Simulation summary

formula; system; functional; remark; result
the second transition state in the aqueous cleavage of the Ga-O bond of Ga(OH)F(H2O)-OGa(OH)2(H2O) (a cluster model of Ga2O3) by HCl; "3 further explicit waters, etchant at 1 mol/L, its parts already together, a path on which the metal first binds the new group; at this point: Ga-O breaks"; ωB97M-V/SMD//B3LYP-D4; -; "Ga-O Wiberg bond order (bond to the leaving group) 0.11; intrinsic atomic orbital charge on the central Ga 1.26 e; intrinsic atomic orbital charge on the leaving O -0.84 e"
the first intermediate in the aqueous cleavage of the Ga-O bond of Ga(OH)2(H2O)-OZn(OH)(H2O)2 (a cluster model of an oxide of In, Ga, Zn or Sn, such as IGZO or ITO) by oxalic acid; "3 further explicit waters, etchant at 1 mol/L, a path on which the metal first binds the new group; at this point: with the bond whole and a new group other than water on the metal"; ωB97M-V/SMD//B3LYP-D4; -; "Ga-O Wiberg bond order (bond to the leaving group) 0.59; intrinsic atomic orbital charge on the central Ga 1.37 e; intrinsic atomic orbital charge on the leaving O -0.98 e"
TS2 structure for aqueous-phase Ga–O scission of GaF2(H2O)-OGa(OH)2(H2O) (a molecular model of Ga2O3) by the HF2⁻ anion; "3 further explicit waters, etchant at 1 mol/L, a path on which the metal first binds the new group; at this point: Ga-F forms"; ωB97M-V/SMD//B3LYP-D4; -; "Ga-O Wiberg bond order (bond to the leaving group) 0.46; intrinsic atomic orbital charge on the central Ga 1.42 e; intrinsic atomic orbital charge on the leaving O -0.82 e; Ga-F Wiberg bond order (forming bond) 0.04"
first transition state in the aqueous cleavage of the Ga-O bond of Ga(OH)2(H2O)-OIn(OH)2(H2O) (a cluster model of an oxide of In, Ga, Zn or Sn, such as IGZO or ITO) by HF; "3 further explicit waters, etchant at 1 mol/L, a path on which the metal first binds the new group; at this point: Ga-F forms"; ωB97M-V/SMD//B3LYP-D4; -; "Ga-O Wiberg bond order (bond to the leaving group) 0.49; intrinsic atomic orbital charge on the central Ga 1.33 e; intrinsic atomic orbital charge on the leaving O -0.85 e; Ga-F Wiberg bond order (forming bond) 0.14"
second intermediate in the aqueous cleavage of the Ga-O bond of Ga(OH)2(H2O)-OSi(OH)3 (a cluster model of a silicate of Ga) by F⁻; "3 further explicit waters, etchant at 1 mol/L, a path on which the metal first binds the new group; at this point: with the bond whole and a new group other than water on the metal"; ωB97M-V/SMD//B3LYP-D4; -; "Ga-O Wiberg bond order (bond to the leaving group) 0.23; intrinsic atomic orbital charge on the central Ga 1.34 e; intrinsic atomic orbital charge on the leaving O -0.86 e; Ga-F Wiberg bond order (new bond) 0.49"
intermediate in the aqueous cleavage of the Ga-O bond of Ga(OH)2(H2O)-OZn(OH)(H2O)2 (a cluster model of an oxide of In, Ga, Zn or Sn, such as IGZO or ITO) by HCl; "3 further explicit waters, etchant at 1 mol/L, its parts already together, a path on which the metal first binds the new group; at this point: with the bond whole and a new group other than water on the metal"; ωB97M-V/SMD//B3LYP-D4; -; "Ga-O Wiberg bond order (bond to the leaving group) 0.58; intrinsic atomic orbital charge on the central Ga 1.21 e; intrinsic atomic orbital charge on the leaving O -0.97 e; Ga-Cl Wiberg bond order (new bond) 0.83"
first reaction intermediate formed when H3PO4 breaks the Ga-O bond of GaF2(H2O)-OGa(OH)2(H2O) (a model cluster for Ga2O3) in water; "3 further explicit waters, etchant at 1 mol/L, a path on which the metal first binds the new group; at this point: with the bond whole and a new group other than water on the metal"; ωB97M-V/SMD//B3LYP-D4; -; "Ga-O Wiberg bond order (bond to the leaving group) 0.44; intrinsic atomic orbital charge on the central Ga 1.38 e; intrinsic atomic orbital charge on the leaving O -0.81 e"
second transition state in the aqueous cleavage of the Ga-O bond of Ga(OH)2(H2O)-OSi(OH)3 (a cluster model of a silicate of Ga) by HCl; "3 further explicit waters, etchant at 1 mol/L, its parts already together, a path on which the metal first binds the new group; at this point: H transfer"; ωB97M-V/SMD//B3LYP-D4; -; "Ga-O Wiberg bond order (bond to the leaving group) 0.48; intrinsic atomic orbital charge on the central Ga 1.23 e; intrinsic atomic orbital charge on the leaving O -0.91 e"
the first transition state in the aqueous cleavage of the Ga-O bond of Ga(OH)2(H2O)-OGa(OH)2(H2O) (a cluster model of Ga2O3) by H2PO4⁻; "3 further explicit waters, etchant at 1 mol/L, a path on which the metal first binds the new group; at this point: Ga-O forms"; ωB97M-V/SMD//B3LYP-D4; -; "Ga-O Wiberg bond order (bond to the leaving group) 0.51; intrinsic atomic orbital charge on the central Ga 1.37 e; intrinsic atomic orbital charge on the leaving O -0.82 e; Ga-O Wiberg bond order (forming bond) 0.13"
transition state in the aqueous cleavage of the Ga-O bond of Ga(OH)2(H2O)-OSn(OH)3 (a cluster model of an oxide of In, Ga, Zn or Sn, such as IGZO or ITO) by acid hydrolysis with H3O⁺; "3 further explicit waters, etchant at 1 mol/L, hydrolysis; at this point: Ga-O breaks"; ωB97M-V/SMD//B3LYP-D4; -; "Ga-O Wiberg bond order (bond to the leaving group) 0.13; intrinsic atomic orbital charge on the central Ga 1.41 e; intrinsic atomic orbital charge on the leaving O -0.87 e"
second transition state in the aqueous cleavage of the Ga-O bond of Ga(OH)2(H2O)-OSn(OH)3 (a cluster model of an oxide of In, Ga, Zn or Sn, such as IGZO or ITO) by oxalic acid; "3 further explicit waters, etchant at 1 mol/L, a path on which the metal first binds the new group; at this point: Ga-O forms"; ωB97M-V/SMD//B3LYP-D4; -; "Ga-O Wiberg bond order (bond to the leaving group) 0.48; intrinsic atomic orbital charge on the central Ga 1.34 e; intrinsic atomic orbital charge on the leaving O -0.83 e; Ga-O Wiberg bond order (forming bond) 0.07"
second transition state in the aqueous cleavage of the Ga-O bond of [Ga(OH)3-OSi(OH)3]⁻ (a cluster model of a silicate of Ga) by H2O2 (keeping its O-O bond); "3 further explicit waters, etchant at 1 mol/L, a path on which the metal first binds the new group; at this point: 2 H transfers"; ωB97M-V/SMD//B3LYP-D4; -; "Ga-O Wiberg bond order (bond to the leaving group) 0.38; intrinsic atomic orbital charge on the central Ga 1.30 e; intrinsic atomic orbital charge on the leaving O -0.95 e"
intermediate in the aqueous cleavage of the Ga-O bond of [Ga(OH)3-OSi(OH)3]⁻ (a cluster model of a silicate of Ga) by F⁻; "3 further explicit waters, etchant at 1 mol/L, a path on which the metal first binds the new group; at this point: with the bond whole and a new group other than water on the metal"; ωB97M-V/SMD//B3LYP-D4; continuum solvation is poor at so high a charge; "Ga-O Wiberg bond order (bond to the leaving group) 0.51; intrinsic atomic orbital charge on the central Ga 1.28 e; intrinsic atomic orbital charge on the leaving O -1.02 e; Ga-F Wiberg bond order (new bond) 0.34"
first transition state in the aqueous cleavage of the Ga-O bond of Ga(OH)2(H2O)-OSn(OH)3 (a cluster model of an oxide of In, Ga, Zn or Sn, such as IGZO or ITO) by HF with H3O⁺; "3 further explicit waters, etchant at 1 mol/L, its parts already together, a path on which the metal first binds the new group; at this point: Ga-F forms and H transfer"; ωB97M-V/SMD//B3LYP-D4; -; "Ga-O Wiberg bond order (bond to the leaving group) 0.52; intrinsic atomic orbital charge on the central Ga 1.42 e; intrinsic atomic orbital charge on the leaving O -0.82 e; Ga-F Wiberg bond order (forming bond) 0.11"
the first transition state in the aqueous cleavage of the Ga-O bond of Ga(OH)2(H2O)-OIn(OH)2(H2O) (a cluster model of an oxide of In, Ga, Zn or Sn, such as IGZO or ITO) by H2O2 (keeping its O-O bond); "3 further explicit waters, etchant at 1 mol/L, a path on which the metal first binds the new group; at this point: Ga-O forms and H transfer"; ωB97M-V/SMD//B3LYP-D4; -; "Ga-O Wiberg bond order (bond to the leaving group) 0.46; intrinsic atomic orbital charge on the central Ga 1.30 e; intrinsic atomic orbital charge on the leaving O -0.86 e; Ga-O Wiberg bond order (forming bond) 0.33"
intermediate in the aqueous cleavage of the Ga-O bond of Ga(OH)2(H2O)-OSn(OH)3 (a cluster model of an oxide of In, Ga, Zn or Sn, such as IGZO or ITO) by H3PO4; "3 further explicit waters, etchant at 1 mol/L, a path on which the metal first binds the new group; at this point: with the bond whole and a new group other than water on the metal"; ωB97M-V/SMD//B3LYP-D4; -; "Ga-O Wiberg bond order (bond to the leaving group) 0.47; intrinsic atomic orbital charge on the central Ga 1.35 e; intrinsic atomic orbital charge on the leaving O -0.82 e"
first transition state in the aqueous cleavage of the Ga-O bond of Ga(OH)2(H2O)-OGa(OH)2(H2O) (a cluster model of Ga2O3) by H2O2 (keeping its O-O bond); "3 further explicit waters, etchant at 1 mol/L, a path on which the metal first binds the new group; at this point: Ga-O forms"; ωB97M-V/SMD//B3LYP-D4; -; "Ga-O Wiberg bond order (bond to the leaving group) 0.50; intrinsic atomic orbital charge on the central Ga 1.36 e; intrinsic atomic orbital charge on the leaving O -0.83 e; Ga-O Wiberg bond order (forming bond) 0.10"
transition state in the aqueous cleavage of the Ga-O bond of Ga(OH)2(H2O)-OZn(OH)(H2O)2 (a cluster model of an oxide of In, Ga, Zn or Sn, such as IGZO or ITO) by OH⁻; "3 further explicit waters, etchant at 1 mol/L, hydrolysis; at this point: Ga-O breaks"; ωB97M-V/SMD//B3LYP-D4; -; "Ga-O Wiberg bond order (bond to the leaving group) 0.16; intrinsic atomic orbital charge on the central Ga 1.29 e; intrinsic atomic orbital charge on the leaving O -1.09 e"
first intermediate in the aqueous cleavage of the Ga-O bond of Ga(OH)2(H2O)-OSi(OH)3 (a cluster model of a silicate of Ga) by F⁻; "3 further explicit waters, etchant at 1 mol/L, a path on which the metal first binds the new group; at this point: with the bond whole and a new group other than water on the metal"; ωB97M-V/SMD//B3LYP-D4; -; "Ga-O Wiberg bond order (bond to the leaving group) 0.62; intrinsic atomic orbital charge on the central Ga 1.40 e; intrinsic atomic orbital charge on the leaving O -1.03 e; Ga-F Wiberg bond order (new bond) 0.57"
third transition state in the aqueous cleavage of the Ga-O bond of Ga(OH)2(H2O)-OIn(OH)2(H2O) (a cluster model of an oxide of In, Ga, Zn or Sn, such as IGZO or ITO) by HF with H3O⁺; "3 further explicit waters, etchant at 1 mol/L, its parts already together, a path on which the metal first binds the new group; at this point: Ga-O breaks and H transfer"; ωB97M-V/SMD//B3LYP-D4; -; "Ga-O Wiberg bond order (bond to the leaving group) 0.20; intrinsic atomic orbital charge on the central Ga 1.39 e; intrinsic atomic orbital charge on the leaving O -0.69 e"
Ga(OH)2(H2O)-OSn(OH)3(aq); starting species, no attack yet on the dash-marked bond; ωB97M-V/SMD//B3LYP-D4; -; "Ga-O Wiberg bond order (bond to the leaving group) 0.67; intrinsic atomic orbital charge on the central Ga 1.39 e; intrinsic atomic orbital charge on the leaving O -1.02 e; HOMO energy -10.922 eV; LUMO energy (may be a diffuse state) -0.224 eV"
third transition state in the aqueous cleavage of the Ga-O bond of Ga(OH)2(H2O)-OGa(OH)2(H2O) (a cluster model of Ga2O3) by HF2⁻ with NH4⁺; "3 further explicit waters, etchant at 1 mol/L, its parts already together, a path on which the metal first binds the new group; at this point: Ga-O breaks"; ωB97M-V/SMD//B3LYP-D4; -; "Ga-O Wiberg bond order (bond to the leaving group) 0.09; intrinsic atomic orbital charge on the central Ga 1.42 e; intrinsic atomic orbital charge on the leaving O -0.86 e"
third transition state in the aqueous cleavage of the Ga-O bond of Ga(OH)2(H2O)-OSi(OH)3 (a cluster model of a silicate of Ga) by HF with H3O⁺; "3 further explicit waters, etchant at 1 mol/L, its parts already together, a path on which the metal first binds the new group; at this point: Ga-O breaks"; ωB97M-V/SMD//B3LYP-D4; -; "Ga-O Wiberg bond order (bond to the leaving group) 0.14; intrinsic atomic orbital charge on the central Ga 1.45 e; intrinsic atomic orbital charge on the leaving O -0.88 e"
TS2 of the aqueous Ga(OH)2(H2O)-OGa(OH)2(H2O) + Cl⁻ reaction (Ga–O cleavage, cluster model of Ga2O3); "3 further explicit waters, etchant at 1 mol/L, a path on which the metal first binds the new group; at this point: Ga-O breaks"; ωB97M-V/SMD//B3LYP-D4; -; "Ga-O Wiberg bond order (bond to the leaving group) 0.14; intrinsic atomic orbital charge on the central Ga 1.18 e; intrinsic atomic orbital charge on the leaving O -0.88 e"
first transition state in the aqueous cleavage of the Ga-O bond of [Ga(OH)3-OSi(OH)3]⁻ (a cluster model of a silicate of Ga) by HF with H3O⁺; "3 further explicit waters, etchant at 1 mol/L, its parts already together, a path on which the metal first binds the new group; at this point: Ga-F forms"; ωB97M-V/SMD//B3LYP-D4; -; "Ga-O Wiberg bond order (bond to the leaving group) 0.62; intrinsic atomic orbital charge on the central Ga 1.39 e; intrinsic atomic orbital charge on the leaving O -1.00 e; Ga-F Wiberg bond order (forming bond) 0.12"
the second transition state in the aqueous cleavage of the Ga-O bond of Ga(OH)2(H2O)-OIn(OH)2(H2O) (a cluster model of an oxide of In, Ga, Zn or Sn, such as IGZO or ITO) by oxalic acid; "3 further explicit waters, etchant at 1 mol/L, a path on which the metal first binds the new group; at this point: 2 H transfers"; ωB97M-V/SMD//B3LYP-D4; -; "Ga-O Wiberg bond order (bond to the leaving group) 0.35; intrinsic atomic orbital charge on the central Ga 1.34 e; intrinsic atomic orbital charge on the leaving O -0.74 e"
first transition state in the aqueous cleavage of the Ga-O bond of Ga(OH)2(H2O)-OSi(OH)3 (a cluster model of a silicate of Ga) by HF2⁻; "3 further explicit waters, etchant at 1 mol/L, a path on which the metal first binds the new group; at this point: Ga-F forms and H transfer"; ωB97M-V/SMD//B3LYP-D4; -; "Ga-O Wiberg bond order (bond to the leaving group) 0.64; intrinsic atomic orbital charge on the central Ga 1.37 e; intrinsic atomic orbital charge on the leaving O -1.02 e; Ga-F Wiberg bond order (forming bond) 0.13"
the second transition state in the aqueous cleavage of the Ga-O bond of Ga(OH)2(H2O)-OZn(OH)(H2O)2 (a cluster model of an oxide of In, Ga, Zn or Sn, such as IGZO or ITO) by F⁻; "3 further explicit waters, etchant at 1 mol/L, a path on which the metal first binds the new group; at this point: Ga-O breaks"; ωB97M-V/SMD//B3LYP-D4; -; "Ga-O Wiberg bond order (bond to the leaving group) 0.11; intrinsic atomic orbital charge on the central Ga 1.36 e; intrinsic atomic orbital charge on the leaving O -1.03 e"